DFT results

Q: What does harmonic transition-state theory on RPBE//rev-vdW-DF2 give for splitting of chemisorbed CH2NH2 into adsorbed CHNH2 and a hydrogen adatom on Si-terminated CoSi2(111)?
A: The log10 of the forward rate constant in s⁻¹ (200 °C) is 10.7, the log10 of the forward rate constant in s⁻¹ (300 °C) is 11.4, the log10 of the forward rate constant in s⁻¹ (400 °C) is 11.8 and the log10 of the backward rate constant in s⁻¹ (300 °C, per site at unit coverages) is 11.4.

Task: estimate the harmonic transition-state theory on RPBE//rev-vdW-DF2 result for Ru(cyclo-CH2CHCHCHCHCH)(CO)3* → Ru(CO)3* + cyclo-CH2CHCHCHCHCH* on Ru(10-11) (remark: the barrier may be too low, as DFT didn't follow the whole path).
Answer: log10 of the forward rate constant in s⁻¹ (200 °C) 13.0, log10 of the forward rate constant in s⁻¹ (300 °C) 13.1 and log10 of the forward rate constant in s⁻¹ (400 °C) 13.1

Task: estimate the harmonic transition-state theory on r2SCAN+rVV10//rev-vdW-DF2 result for the surface reaction CH2C(O)CHCCHCH(ads) + O(ads) → CH2C(O)CHCCHC(ads) + OH(ads) on Rh(111) (remark: the same calculation in rev-vdW-DF2 missed its lab check on barriers; the slab's lower magnetic state isn't used).
Answer: log10 of the forward rate constant in s⁻¹ (200 °C, per site at unit coverages) -2.7, log10 of the forward rate constant in s⁻¹ (300 °C, per site at unit coverages) 0.1, log10 of the forward rate constant in s⁻¹ (400 °C, per site at unit coverages) 2.1 and log10 of the backward rate constant in s⁻¹ (300 °C, per site at unit coverages) 2.1

Q: What does harmonic transition-state theory on r2SCAN+rVV10//rev-vdW-DF2 give for the reaction Ir(MeCp)(chd)* + O* → Ir(chd)* + cyclo[C(CH3)(O)CHCHCHCH]* on Ir(111) (chd: 1,3-cyclohexadiene) (remark: the same calculation in rev-vdW-DF2 missed its lab check on barriers; the path may rise further; only an estimate, as no saddle converged)?
A: The log10 of the forward rate constant in s⁻¹ (200 °C, per site at unit coverages) is 6.2, the log10 of the forward rate constant in s⁻¹ (300 °C, per site at unit coverages) is 7.3, the log10 of the forward rate constant in s⁻¹ (400 °C, per site at unit coverages) is 8.1 and the log10 of the backward rate constant in s⁻¹ (300 °C, per site at unit coverages) is -15.6.

Task: estimate the harmonic transition-state theory on RPBE//rev-vdW-DF2 result for the dissociation of adsorbed CHCHO into adsorbed C2H2 and O on Mo(111).
Answer: log10 of the forward rate constant in s⁻¹ (200 °C) 3.4, log10 of the forward rate constant in s⁻¹ (300 °C) 5.0, log10 of the forward rate constant in s⁻¹ (400 °C) 6.2 and log10 of the backward rate constant in s⁻¹ (300 °C, per site at unit coverages) -1.7

Task: estimate the harmonic transition-state theory on rev-vdW-DF2 result for SiCl3I* → SiCl3* + I* on Si-terminated C54-TiSi2(111) (8.8 preadsorbed Si/nm²) (1.36 nm² cell) (remark: this method missed its lab check on clean surfaces' barriers).
Answer: log10 of the forward rate constant in s⁻¹ (200 °C) 8.2, log10 of the forward rate constant in s⁻¹ (300 °C) 9.0, log10 of the forward rate constant in s⁻¹ (400 °C) 9.5, log10 of the backward rate constant in s⁻¹ (300 °C, per site at unit coverages) 1.8 and log10 of the reaction probability per collision from the gas (300 °C) -3.9

Task: estimate the harmonic transition-state theory on optB88-vdW//rev-vdW-DF2 result for the reaction H2* + O* → OH* + H* on W(110) (remark: the same calculation in rev-vdW-DF2 missed its lab check on barriers).
Answer: log10 of the forward rate constant in s⁻¹ (200 °C, per site at unit coverages) 1.9, log10 of the forward rate constant in s⁻¹ (300 °C, per site at unit coverages) 3.8, log10 of the forward rate constant in s⁻¹ (400 °C, per site at unit coverages) 5.1 and log10 of the backward rate constant in s⁻¹ (300 °C, per site at unit coverages) 7.4

Q: What does harmonic transition-state theory on rev-vdW-DF2 give for the reaction of surface-bound MoNI2 with one hydrogen adatom that leaves MoNI and HI adsorbed on the Mo/N-terminated (001) face of beta-phase Mo2N (remark: this method missed its lab check on barriers; only an estimate, as no saddle converged)?
A: The log10 of the forward rate constant in s⁻¹ (200 °C, per site at unit coverages) is -8.3, the log10 of the forward rate constant in s⁻¹ (300 °C, per site at unit coverages) is -4.6, the log10 of the forward rate constant in s⁻¹ (400 °C, per site at unit coverages) is -2.0 and the log10 of the backward rate constant in s⁻¹ (300 °C, per site at unit coverages) is 11.0.

Q: What does harmonic transition-state theory on RPBE//rev-vdW-DF2 give for the dissociation of adsorbed CH3C(CH3)OH into adsorbed CH3C(CH2)OH and H on Co(0001)?
A: The log10 of the forward rate constant in s⁻¹ (200 °C) is 8.4, the log10 of the forward rate constant in s⁻¹ (300 °C) is 9.2, the log10 of the forward rate constant in s⁻¹ (400 °C) is 9.7 and the log10 of the backward rate constant in s⁻¹ (300 °C, per site at unit coverages) is 5.3.

Q: What does harmonic transition-state theory on optB88-vdW//rev-vdW-DF2 give for the reaction PO* → O* + P* on Al-terminated γ-TiAl(110) (remark: the same calculation in rev-vdW-DF2 missed its lab check on barriers)?
A: The log10 of the forward rate constant in s⁻¹ (200 °C) is 12.7, the log10 of the forward rate constant in s⁻¹ (300 °C) is 12.7, the log10 of the forward rate constant in s⁻¹ (400 °C) is 12.7 and the log10 of the backward rate constant in s⁻¹ (300 °C, per site at unit coverages) is -4.9.

Q: What does harmonic transition-state theory on RPBE//rev-vdW-DF2 give for the reaction SiH2SiH2* → 2 SiH2* on Si-terminated hexagonal MoSi2(10-11) (remark: the saddle has no imaginary mode on a rigid slab)?
A: The log10 of the forward rate constant in s⁻¹ (200 °C) is 10.3, the log10 of the forward rate constant in s⁻¹ (300 °C) is 10.9, the log10 of the forward rate constant in s⁻¹ (400 °C) is 11.2 and the log10 of the backward rate constant in s⁻¹ (300 °C, per site at unit coverages) is 6.9.

Q: What does harmonic transition-state theory on optB88-vdW//rev-vdW-DF2 give for the rearrangement of Ti(NH)I2* into Ti(HI)NI* on the N/Ti termination of TiN(100) (remark: the same calculation in rev-vdW-DF2 missed its lab check on barriers)?
A: The log10 of the forward rate constant in s⁻¹ (200 °C) is -15.5, the log10 of the forward rate constant in s⁻¹ (300 °C) is -10.5, the log10 of the forward rate constant in s⁻¹ (400 °C) is -6.9 and the log10 of the backward rate constant in s⁻¹ (300 °C) is 10.7.